DFT results

DFT-HSE06 predicts that BaTi(PO4)2 in C2/m, no. 12 has a computed Eg (direct) of 4.49 eV.
DFT-HSE06 predicts that MgBe2Te3 in Cmc21, no. 36 has a computed Eg (direct) of 3.35 eV and a computed Eg^SOC of 2.85 eV.
DFT-HSE06 gives Ca7SnN6 in Ibam, no. 72 a computed Eg (direct) of 2.21 eV, a computed Eg^SOC of 2.12 eV, a density of 3.40 g/cc and an E_compound − E_competing phases of 36 meV/atom.
DFT-HSE06 predicts that Cu2MoO4 in I41/amd, no. 141 has a computed Eg (direct) of 3.08 eV, a density of 3.92 g/cc and an E_compound − E_competing phases of 31 meV/atom.